First-principles data

When Sn substituting for Ru at the Σ3 (111)[1-10] symmetric tilt grain boundary in RuAl with the CsCl structure (most stable site, one solute atom per 0.62 nm²) is calculated with r2SCAN meta-GGA, the shortest Sn–Ru interatomic distance involving the solute is 2.49 Å, the shortest Sn–Al interatomic distance involving the solute is 2.67 Å, the Bader charge of solute Sn is -0.46 e and the tin solute atomic volume from Voronoi analysis is 15.3 Å^3.

When Sn at the Σ7 (0001) twist grain boundary in hcp Ru (most stable site, one solute atom per 1.33 nm²) is calculated with r2SCAN meta-GGA, the shortest Sn–Ru interatomic distance involving the solute is 2.63 Å, the Bader charge of solute Sn is 0.58 e and the tin solute atomic volume from Voronoi analysis is 15.1 Å^3.